{"formula": "IrSi₃As₃", "sg": "R3c", "xc": "r2SCAN", "total magnetic moment per atom [Bohr magnetons per atom]": 0.00}
{"formula": "Rb2SiAs2", "sg": "Ibam", "xc": "r2SCAN", "total magnetic moment per atom [Bohr magnetons per atom]": 0.00}
{"formula": "LiCuCl₄", "sg": "P1̄", "xc": "r²SCAN+rVV10", "total magnetic moment per atom [Bohr magnetons per atom]": 0.00}
{"formula": "Tl₆PtI₄", "sg": "Im3̄m", "xc": "r²SCAN+rVV10", "total magnetic moment per atom [Bohr magnetons per atom]": 0.00}
{"formula": "Bi₂O₃", "sg": "P3̄m1", "xc": "r²SCAN+rVV10", "total magnetic moment per atom [Bohr magnetons per atom]": 0.00}
{"formula": "KAuS", "sg": "Cmcm", "xc": "HSE06+D3", "total magnetic moment per atom [Bohr magnetons per atom]": 0.00}
{"formula": "SrCuSi", "sg": "P6₃/mmc", "xc": "PBE", "total magnetic moment per atom [Bohr magnetons per atom]": 0.00}
{"formula": "UFeRuSi2", "sg": "P4/nmm", "xc": "r2SCAN", "total magnetic moment per atom [Bohr magnetons per atom]": 0.00}